At the transition-state theory with Eckart tunneling on ωB97M-V//ωB97X-D3(BJ) level, the O-transfer channel of the gas-phase RuCl₂(CO)₂ + N₂O reaction leading to RuOCl₂(CO)₂ + N₂ (remark: this method missed its lab check on rates; a far lower saddle may exist) shows a log10 of the reaction efficiency k/k_coll at 100 °C in the high-pressure limit of -17.0, a log10 of the reaction efficiency k/k_coll at 200 °C in the high-pressure limit of -14.2, a log10 of the reaction efficiency k/k_coll at 300 °C in the high-pressure limit of -12.4 and a log10 of the reaction efficiency k/k_coll at 400 °C in the high-pressure limit of -11.0.
At the transition-state theory with Eckart tunneling on ωB97M-V//ωB97X-D3(BJ) level, the gas-phase reaction Al(C₂H₅)₂(NH₂) + NH₃ → Al(C₂H₅)(NH₂)₂ + C₂H₆ (remark: this method missed its lab check on rates) shows a log10 of the reaction efficiency k/k_coll at 100 °C in the high-pressure limit of -8.3, a log10 of the reaction efficiency k/k_coll at 200 °C in the high-pressure limit of -7.4, a log10 of the reaction efficiency k/k_coll at 300 °C in the high-pressure limit of -6.8 and a log10 of the reaction efficiency k/k_coll at 400 °C in the high-pressure limit of -6.3.
According to transition-state theory with Eckart tunneling on ωB97M-V//ωB97X-D3(BJ), the gas-phase silylation MoH2Cp2 + SiHCl3 → MoH(SiCl3)Cp2 + H2 (remark: not checked against measurements; part of the path wasn't followed, so the barrier may be higher) has a log10 of the reaction efficiency k/k_coll at 100 °C in the high-pressure limit of -25.9, a log10 of the reaction efficiency k/k_coll at 200 °C in the high-pressure limit of -21.4, a log10 of the reaction efficiency k/k_coll at 300 °C in the high-pressure limit of -18.4 and a log10 of the reaction efficiency k/k_coll at 400 °C in the high-pressure limit of -16.2.
At the transition-state theory with Eckart tunneling on ωB97M-V//ωB97X-D3(BJ) level, the gas-phase reaction Mo(cyclo[CH2CHCHCHCHCHCH])(CO)2 + Si(OH)2(OSiH3)2 → MoH(cyclo[CH2CHCHCHCHCHCH])(OSi(OH)(OSiH3)2)(CO)2 (second reactant: a molecular model of a geminal silanol; surface modeled: silica) (remark: not checked against measurements; overstated, as the saddle lies below the reactants) shows a log10 of the reaction efficiency k/k_coll at 100 °C in the high-pressure limit of -6.3 and a log10 of the reaction efficiency k/k_coll at 200 °C in the high-pressure limit of -6.6.
At the transition-state theory with Eckart tunneling on ωB97M-V//ωB97X-D3(BJ) level, the Si(CH₃)₃(N(CH₃)₂) + SiH₃CH₃ product channel of the gas-phase Si(CH₃)₄ + SiH₃N(CH₃)₂ reaction (remark: not checked against measurements) shows a log10 of the reaction efficiency k/k_coll at 100 °C in the high-pressure limit of -36.5, a log10 of the reaction efficiency k/k_coll at 200 °C in the high-pressure limit of -30.3, a log10 of the reaction efficiency k/k_coll at 300 °C in the high-pressure limit of -26.3 and a log10 of the reaction efficiency k/k_coll at 400 °C in the high-pressure limit of -23.4.
At the transition-state theory with Eckart tunneling on ωB97M-V//ωB97X-D3(BJ) level, the gas-phase reaction GeH₄ + CH₃C(O)OH → GeH₃OC(CH₃)(O) + H₂ (remark: this method missed its lab check on rates) shows a log10 of the reaction efficiency k/k_coll at 100 °C in the high-pressure limit of -24.7, a log10 of the reaction efficiency k/k_coll at 200 °C in the high-pressure limit of -20.4, a log10 of the reaction efficiency k/k_coll at 300 °C in the high-pressure limit of -17.5 and a log10 of the reaction efficiency k/k_coll at 400 °C in the high-pressure limit of -15.4.
According to transition-state theory with Eckart tunneling on ωB97M-V//ωB97X-D3(BJ), the gas-phase reaction Al(N(CH₃)₂)3 + O → Al(CH₃NCH₂)(N(CH₃)₂)2 + OH (remark: in ωB97M-V at 300 °C it's limited by collisions, so only an upper bound; overstated, as the saddle lies below the reactants; the pair may be trapped as a complex) has a log10 of the reaction efficiency k/k_coll at 100 °C in the high-pressure limit of 0.0, a log10 of the reaction efficiency k/k_coll at 200 °C in the high-pressure limit of 0.0, a log10 of the reaction efficiency k/k_coll at 300 °C in the high-pressure limit of 0.0 and a log10 of the reaction efficiency k/k_coll at 400 °C in the high-pressure limit of 0.0.
At the transition-state theory with Eckart tunneling on ωB97M-V//ωB97X-D3(BJ) level, the gas-phase abstraction Al(CH3CH(CH3)O)(CH3)2 + NH2 → Al(CH3CH(CH3)O)(CH2)(CH3) + NH3 (remark: overstated, as the saddle lies below the reactants) shows a log10 of the reaction efficiency k/k_coll at 100 °C in the high-pressure limit of -2.6, a log10 of the reaction efficiency k/k_coll at 200 °C in the high-pressure limit of -3.1, a log10 of the reaction efficiency k/k_coll at 300 °C in the high-pressure limit of -3.4 and a log10 of the reaction efficiency k/k_coll at 400 °C in the high-pressure limit of -3.6.
At the transition-state theory with Eckart tunneling on ωB97M-V//ωB97X-D3(BJ) level, the gas-phase protolysis Ru(NH2)F4 + NH3 → Ru(NH2)2F3 + HF (remark: this method missed its lab check on rates; overstated, as the saddle lies below the reactants) shows a log10 of the reaction efficiency k/k_coll at 100 °C in the high-pressure limit of -0.2, a log10 of the reaction efficiency k/k_coll at 200 °C in the high-pressure limit of -1.0, a log10 of the reaction efficiency k/k_coll at 300 °C in the high-pressure limit of -1.6 and a log10 of the reaction efficiency k/k_coll at 400 °C in the high-pressure limit of -2.0.
According to transition-state theory with Eckart tunneling on ωB97M-V//ωB97X-D3(BJ), the gas-phase silylation MoO2(acac)2 + SiH2Cl2 → MoO2(SiHCl2)(acac) + Hacac (Hacac: acetylacetone (enol), acac: acetylacetonate) (remark: not checked against measurements) has a log10 of the reaction efficiency k/k_coll at 100 °C in the high-pressure limit of -33.1, a log10 of the reaction efficiency k/k_coll at 200 °C in the high-pressure limit of -27.4, a log10 of the reaction efficiency k/k_coll at 300 °C in the high-pressure limit of -23.7 and a log10 of the reaction efficiency k/k_coll at 400 °C in the high-pressure limit of -21.0.
At the transition-state theory with Eckart tunneling on ωB97M-V//ωB97X-D3(BJ) level, the gas-phase reaction MoF₆ + PH₃ → Mo(PH₂)F₅ + HF (remark: this method missed its lab check on rates) shows a log10 of the reaction efficiency k/k_coll at 100 °C in the high-pressure limit of -22.1, a log10 of the reaction efficiency k/k_coll at 200 °C in the high-pressure limit of -18.3, a log10 of the reaction efficiency k/k_coll at 300 °C in the high-pressure limit of -15.8 and a log10 of the reaction efficiency k/k_coll at 400 °C in the high-pressure limit of -13.9.
According to transition-state theory with Eckart tunneling on ωB97M-V//ωB97X-D3(BJ), the gas-phase reaction SiH[N(CH₃)₂]3 + SiH₂Cl₂ → SiHCl[N(CH₃)₂]2 + SiH₂ClN(CH₃)₂ (remark: not checked against measurements; part of the path wasn't followed, so the barrier may be higher) has a log10 of the reaction efficiency k/k_coll at 100 °C in the high-pressure limit of -12.5, a log10 of the reaction efficiency k/k_coll at 200 °C in the high-pressure limit of -11.3, a log10 of the reaction efficiency k/k_coll at 300 °C in the high-pressure limit of -10.5 and a log10 of the reaction efficiency k/k_coll at 400 °C in the high-pressure limit of -9.9.
According to transition-state theory with Eckart tunneling on ωB97M-V//ωB97X-D3(BJ), the gas-phase proton-transfer ligand exchange between WO₂Cl₂ and CH₃C(O)OH forming WO₂(CH₃C(O)O)Cl + HCl (remark: this method missed its lab check on rates; a lower saddle may exist) has a log10 of the reaction efficiency k/k_coll at 100 °C in the high-pressure limit of -8.8, a log10 of the reaction efficiency k/k_coll at 200 °C in the high-pressure limit of -8.1, a log10 of the reaction efficiency k/k_coll at 300 °C in the high-pressure limit of -7.6 and a log10 of the reaction efficiency k/k_coll at 400 °C in the high-pressure limit of -7.3.
According to transition-state theory with Eckart tunneling on ωB97M-V//ωB97X-D3(BJ), the gas-phase reaction C6H5NH2 + SiCl(OSiH3)3 → HCl + Si(OSiH3)3(NHC6H5) (second reactant: a molecular model of a chloride; surface modeled: silica) (remark: not checked against measurements) has a log10 of the reaction efficiency k/k_coll at 100 °C in the high-pressure limit of -13.6, a log10 of the reaction efficiency k/k_coll at 200 °C in the high-pressure limit of -12.4, a log10 of the reaction efficiency k/k_coll at 300 °C in the high-pressure limit of -11.6 and a log10 of the reaction efficiency k/k_coll at 400 °C in the high-pressure limit of -11.0.
At the transition-state theory with Eckart tunneling on ωB97M-V//ωB97X-D3(BJ) level, the gas-phase oxidative addition NbCp(CO)3 + CH3CH2I → Nb(C2H5)CpI(CO)3 (remark: this method missed its lab check on rates; may be far slower at low pressure; backside and radical paths weren't searched) shows a log10 of the reaction efficiency k/k_coll at 100 °C in the high-pressure limit of -10.6, a log10 of the reaction efficiency k/k_coll at 200 °C in the high-pressure limit of -9.6, a log10 of the reaction efficiency k/k_coll at 300 °C in the high-pressure limit of -9.0 and a log10 of the reaction efficiency k/k_coll at 400 °C in the high-pressure limit of -8.6.
At the transition-state theory with Eckart tunneling on ωB97M-V//ωB97X-D3(BJ) level, the gas-phase reaction Ru(cyclo[CHCHCHCHN])(EtCp) + Si(OH)3(Si(OH)3) → Ru(Si(OH)3)(EtCp) + Si(OH)3(cyclo[NCHCHCHCH]) (second reactant: a molecular model of an oxygen vacancy, which is an Si-Si bond; surface modeled: silica) (remark: not checked against measurements; in ωB97M-V at 300 °C it's limited by the products' separation, so only an upper bound; the new group bends back onto the metal, which a surface may not allow; another of the model's groups binds in the highest saddle, which may lie too low) shows a log10 of the reaction efficiency k/k_coll at 100 °C in the high-pressure limit of -18.1, a log10 of the reaction efficiency k/k_coll at 200 °C in the high-pressure limit of -14.2, a log10 of the reaction efficiency k/k_coll at 300 °C in the high-pressure limit of -11.6 and a log10 of the reaction efficiency k/k_coll at 400 °C in the high-pressure limit of -10.4.
At the transition-state theory with Eckart tunneling on ωB97M-V//ωB97X-D3(BJ) level, the gas-phase reaction GeH₄ + (CH₃)₂NNH₂ → GeH₃NHN(CH₃)₂ + H₂ (remark: this method missed its lab check on rates) shows a log10 of the reaction efficiency k/k_coll at 100 °C in the high-pressure limit of -32.1, a log10 of the reaction efficiency k/k_coll at 200 °C in the high-pressure limit of -26.3, a log10 of the reaction efficiency k/k_coll at 300 °C in the high-pressure limit of -22.5 and a log10 of the reaction efficiency k/k_coll at 400 °C in the high-pressure limit of -19.7.
According to transition-state theory with Eckart tunneling on ωB97M-V//ωB97X-D3(BJ), the gas-phase protolysis Pt(CH3)2(cod) + (CH3)2NNH2 → Pt(CH3N(CH3)NH)(CH3)(cod) + CH4 (cod: 1,5-cyclooctadiene) (remark: this method missed its lab check on rates) has a log10 of the reaction efficiency k/k_coll at 100 °C in the high-pressure limit of -25.5, a log10 of the reaction efficiency k/k_coll at 200 °C in the high-pressure limit of -21.8, a log10 of the reaction efficiency k/k_coll at 300 °C in the high-pressure limit of -19.3 and a log10 of the reaction efficiency k/k_coll at 400 °C in the high-pressure limit of -17.4.
At the transition-state theory with Eckart tunneling on ωB97M-V//ωB97X-D3(BJ) level, the SiCl(CH₂)(CH₃)₂ + HCl abstraction channel of the gas-phase Cl + SiCl(CH₃)₃ reaction shows a log10 of the reaction efficiency k/k_coll at 100 °C in the high-pressure limit of -1.7, a log10 of the reaction efficiency k/k_coll at 200 °C in the high-pressure limit of -1.8, a log10 of the reaction efficiency k/k_coll at 300 °C in the high-pressure limit of -1.9 and a log10 of the reaction efficiency k/k_coll at 400 °C in the high-pressure limit of -2.0.
According to transition-state theory with Eckart tunneling on ωB97M-V//ωB97X-D3(BJ), the SiHI₂ + HBr abstraction channel of the gas-phase Br + SiH₂I₂ reaction (remark: overstated, as the saddle lies below the reactants) has a log10 of the reaction efficiency k/k_coll at 100 °C in the high-pressure limit of -2.2, a log10 of the reaction efficiency k/k_coll at 200 °C in the high-pressure limit of -2.2, a log10 of the reaction efficiency k/k_coll at 300 °C in the high-pressure limit of -2.1 and a log10 of the reaction efficiency k/k_coll at 400 °C in the high-pressure limit of -2.0.
At the transition-state theory with Eckart tunneling on ωB97M-V//ωB97X-D3(BJ) level, the gas-phase ligand exchange AlH(CH3)2 + SiH4 → AlH2(CH3) + SiH3CH3 (remark: not checked against measurements) shows a log10 of the reaction efficiency k/k_coll at 100 °C in the high-pressure limit of -18.2, a log10 of the reaction efficiency k/k_coll at 200 °C in the high-pressure limit of -15.3, a log10 of the reaction efficiency k/k_coll at 300 °C in the high-pressure limit of -13.4 and a log10 of the reaction efficiency k/k_coll at 400 °C in the high-pressure limit of -12.1.
According to transition-state theory with Eckart tunneling on ωB97M-V//ωB97X-D3(BJ), the gas-phase ligand exchange Ti(CH3)2Cp2 + SiH2Cl2 → Ti(CH3)Cp2Cl + SiH2ClCH3 (remark: not checked against measurements; part of the path wasn't followed, so the barrier may be higher) has a log10 of the reaction efficiency k/k_coll at 100 °C in the high-pressure limit of -13.5, a log10 of the reaction efficiency k/k_coll at 200 °C in the high-pressure limit of -12.0, a log10 of the reaction efficiency k/k_coll at 300 °C in the high-pressure limit of -11.0 and a log10 of the reaction efficiency k/k_coll at 400 °C in the high-pressure limit of -10.3.
At the transition-state theory with Eckart tunneling on ωB97M-V//ωB97X-D3(BJ) level, the gas-phase protolysis SiH(N(CH3)2)3 + HI → SiHI(N(CH3)2)2 + HN(CH3)2 (remark: this method missed its lab check on rates; overstated, as the saddle lies below the reactants) shows a log10 of the reaction efficiency k/k_coll at 100 °C in the high-pressure limit of -3.3, a log10 of the reaction efficiency k/k_coll at 200 °C in the high-pressure limit of -3.6, a log10 of the reaction efficiency k/k_coll at 300 °C in the high-pressure limit of -3.8 and a log10 of the reaction efficiency k/k_coll at 400 °C in the high-pressure limit of -4.0.
According to transition-state theory with Eckart tunneling on ωB97M-V//ωB97X-D3(BJ), the metathesis reaction SiBr₄ + GeH₄ → SiHBr₃ + GeH₃Br in the gas phase (remark: not checked against measurements) has a log10 of the reaction efficiency k/k_coll at 100 °C in the high-pressure limit of -30.9, a log10 of the reaction efficiency k/k_coll at 200 °C in the high-pressure limit of -25.1, a log10 of the reaction efficiency k/k_coll at 300 °C in the high-pressure limit of -21.4 and a log10 of the reaction efficiency k/k_coll at 400 °C in the high-pressure limit of -18.7.